Calculations on Ho3TaO7 (C2221) with derived from HSE06, and from the study of self-trapping (r2SCAN, with the carrier's self-interaction removed), with any spin-orbit correction (remark: 4f levels left out) yield a theoretical energy gap, corrected for any spin-orbit coupling, minus the depth of the self-trapped hole (STH) state measured from the VBM of 3.08 eV.

Calculations on Zn2SnO4 (P4122) with derived from HSE06, and from the study of self-trapping (r2SCAN, with the carrier's self-interaction removed), with any spin-orbit correction yield a theoretical energy gap, corrected for any spin-orbit coupling, minus the depth of the self-trapped hole (STH) state measured from the VBM of 2.17 eV.

Calculations on ZnBeO2 (I-42d, tetragonal) with derived from HSE06, and from the study of self-trapping (r2SCAN, with the carrier's self-interaction removed), with any spin-orbit correction yield a theoretical energy gap, corrected for any spin-orbit coupling, minus the depth of the self-trapped hole (STH) state measured from the VBM of 3.66 eV.

Calculations on NaLi2AsO4 (Pmn21) with derived from HSE06, and from the study of self-trapping (r2SCAN, with the carrier's self-interaction removed), with any spin-orbit correction yield a theoretical energy gap, corrected for any spin-orbit coupling, minus the depth of the self-trapped hole (STH) state measured from the VBM of 3.76 eV.

Calculations on NaSi2N3 (Cmc21, orthorhombic) with derived from HSE06, and from the study of self-trapping (r2SCAN+rVV10, with the carrier's self-interaction removed), with any spin-orbit correction yield a theoretical energy gap, corrected for any spin-orbit coupling, minus the depth of the self-trapped hole (STH) state measured from the VBM of 4.83 eV.

With derived from HSE06, and from the study of self-trapping (r2SCAN, with the carrier's self-interaction removed), with any spin-orbit correction, we obtain for Sn6GeO8 (P63mc) a theoretical energy gap, corrected for any spin-orbit coupling, minus the depth of the self-trapped hole (STH) state measured from the VBM of 1.73 eV.

With derived from HSE06, and from the study of self-trapping (r2SCAN, with the carrier's self-interaction removed), with any spin-orbit correction, we obtain for chalcopyrite magnesium silicon nitride a theoretical energy gap, corrected for any spin-orbit coupling, minus the depth of the self-trapped hole (STH) state measured from the VBM of 3.77 eV.

With derived from HSE06, and from the study of self-trapping (r2SCAN+rVV10, with the carrier's self-interaction removed), with any spin-orbit correction, we obtain for zinc silicate-II a theoretical energy gap, corrected for any spin-orbit coupling, minus the depth of the self-trapped hole (STH) state measured from the VBM of 3.29 eV.

Calculations on Ca2HoTaO6 (P21/c) with derived from HSE06, and from the study of self-trapping (r2SCAN, with the carrier's self-interaction removed), with any spin-orbit correction (remark: 4f levels left out) yield a theoretical energy gap, corrected for any spin-orbit coupling, minus the depth of the self-trapped hole (STH) state measured from the VBM of 3.57 eV.

Calculations on ZnCN2 (zinc cyanamide) (I-42d, tetragonal) with derived from HSE06, and from the study of self-trapping (r2SCAN, with the carrier's self-interaction removed), with any spin-orbit correction yield a theoretical energy gap, corrected for any spin-orbit coupling, minus the depth of the self-trapped hole (STH) state measured from the VBM of 3.70 eV.

Calculations on Zn2HfO4 (C2/m, monoclinic) with derived from HSE06, and from the study of self-trapping (r2SCAN, with the carrier's self-interaction removed), with any spin-orbit correction yield a theoretical energy gap, corrected for any spin-orbit coupling, minus the depth of the self-trapped hole (STH) state measured from the VBM of 3.28 eV.

With derived from HSE06, and from the study of self-trapping (r2SCAN, with the carrier's self-interaction removed), with any spin-orbit correction, we obtain for wolframite-type indium niobate a theoretical energy gap, corrected for any spin-orbit coupling, minus the depth of the self-trapped hole (STH) state measured from the VBM of 3.19 eV.